At the r2SCAN meta-GGA level, a (100) slab of KBa7In4Nb4O24 (P-43m, No. 215) shows a surface energy of 1.05 J/m2.

According to r2SCAN meta-GGA, the (010) surface of LiZnBeAlS4 (Pc) has a surface energy of 0.36 J/m2.

At the r2SCAN meta-GGA level, a (01-18) slab of Y3HfN4 (R-3m, No. 166) shows a surface energy of 1.23 J/m2.

According to r2SCAN meta-GGA, a (011) slab of LiNdTi2O6 (Pmc21, No. 26) has a surface energy of 1.03 J/m2.

According to r2SCAN meta-GGA, a (111) slab of GdAl (Pbcm, No. 57) has a surface energy of 1.17 J/m2.

According to r²SCAN+U, a (11-20) slab of NiAl2GeO6 (P-3m1, No. 164) has a surface energy of 1.52 J/m2.

At the r2SCAN meta-GGA level, the (201) surface of Rh5Si4 (P21/m) shows a surface energy of 1.85 J/m2.

According to r2SCAN meta-GGA, a (10-1) slab of MnNb35N18 (P1, No. 1) has a surface energy of 2.55 J/m2.

At the r2SCAN meta-GGA level, a (10-1) slab of Ca5Si2O8(O2) (P21/c, No. 14) shows a surface energy of 1.04 J/m2.

At the r²SCAN+rVV10 level, a (20-21) slab of Ge3Si (P3m1, No. 156) (remark: may be polar) shows a surface energy of 1.28 J/m2.

At the r²SCAN+rVV10 level, a (001) slab of CoSiTe (P21/c, No. 14) (spin-paired calculation) shows a surface energy of 1.24 J/m2.

According to r2SCAN meta-GGA, the (01-12) surface of Au5Zn (R32) has a surface energy of 0.90 J/m2.

According to r2SCAN meta-GGA, a (100) slab of K2AlH5 (P4/mmm, No. 123) has a surface energy of 0.30 J/m2.

According to r2SCAN meta-GGA, the (100) surface of Ga2Ti2O7 (P21/c) has a surface energy of 0.81 J/m2.

At the r²SCAN+U level, a (0001) slab of Ni3MnO6 (R3, No. 146) shows a surface energy of 1.07 J/m2.

At the r²SCAN+rVV10 level, a (01-15) slab of In3Te2 (R-3m, No. 166) shows a surface energy of 0.36 J/m2.